[r²SCAN+rVV10] alabandite (MnS) (remark: not the ground state): magnetic moment per atom = 2.5 μB/atom